Simulation summary

At the r2SCAN meta-GGA level, FeScLa2O6 (R-3, no. 148) shows a hole effective mass mh* harmonically averaged over directions of 1.108 m_e and a maximum local spin moment of 4.113 μB.